First-principles data

[DFT-PBE] Fe3SnC (Pm-3m): maximum on-site magnetic moment = 0.79 μB, saturation magnetisation μ_0M_s = 0.00 T, magnitude of the spin polarisation of the Fermi-level density of states = 0.0 %, energy change from FM to the most stable non-FM ordering = -37 meV per magnetic atom
[DFT-r2SCAN] Sr₃NiH₂O₃ (P4/mmm): maximum on-site magnetic moment = 1.12 μB, saturation magnetisation μ_0M_s = 0.00 T, energy change from FM to the most stable non-FM ordering = -266 meV per magnetic atom
[DFT-r2SCAN] TlRuO₃ (Pm3̄m): maximum on-site magnetic moment = 1.02 μB, saturation magnetisation μ_0M_s = 0.00 T, magnitude of the spin polarisation of the Fermi-level density of states = 0.0 %, energy change from FM to the most stable non-FM ordering = -32 meV per magnetic atom
[r²SCAN+U] SrFeVO5 (C2/c): maximum on-site magnetic moment = 3.80 μB, saturation magnetisation μ_0M_s = 0.00 T, energy change from FM to the most stable non-FM ordering = -165 meV per magnetic atom
[DFT-r2SCAN] V₃SnN (R3̄c): maximum on-site magnetic moment = 1.44 μB, saturation magnetisation μ_0M_s = 0.00 T, magnitude of the spin polarisation of the Fermi-level density of states = 0.0 %, energy change from FM to the most stable non-FM ordering = -89.3 meV per magnetic atom
[DFT-r2SCAN] EuMgRuH₆ (F4̄3m): maximum on-site magnetic moment = 6.64 μB, saturation magnetisation μ_0M_s = 0.92 T, energy change from FM to the most stable non-FM ordering = 4 meV per magnetic atom
[DFT-r2SCAN] Ba₃CuMnSbO₉ (Cmc2₁): maximum on-site magnetic moment = 2.13 μB, saturation magnetisation μ_0M_s = 0.00 T, energy change from FM to the most stable non-FM ordering = -29.5 meV per magnetic atom
[DFT-r2SCAN] KReBr₄Cl₂ (C2/c): maximum on-site magnetic moment = 1.33 μB, saturation magnetisation μ_0M_s = 0.10 T, magnitude of the spin polarisation of the Fermi-level density of states = 100 %, energy change from FM to the most stable non-FM ordering = 3 meV per magnetic atom
[r²SCAN+rVV10] FeGe₂I₆ (C2/m): maximum on-site magnetic moment = 3.36 μB, saturation magnetisation μ_0M_s = 0.15 T, energy change from FM to the most stable non-FM ordering = 1 meV per magnetic atom
[DFT-r2SCAN] MnRhGe (Pnma): maximum on-site magnetic moment = 3.89 μB, saturation magnetisation μ_0M_s = 1.02 T, magnitude of the spin polarisation of the Fermi-level density of states = 3 %, energy change from FM to the most stable non-FM ordering = 26 meV per magnetic atom
[r²SCAN+rVV10] AuF5 (C2/c) (remark: the magnetic order is undecided): maximum on-site magnetic moment = 0.15 μB, saturation magnetisation μ_0M_s = 0.08 T, magnitude of the spin polarisation of the Fermi-level density of states = 51 %, energy change from FM to the most stable non-FM ordering = 4 meV per magnetic atom
[DFT-PBE] Ba₆EuS₇ (R3̄): maximum on-site magnetic moment = 6.77 μB, saturation magnetisation μ_0M_s = 0.18 T, magnitude of the spin polarisation of the Fermi-level density of states = 79 %, energy change from FM to the most stable non-FM ordering = 1 meV per magnetic atom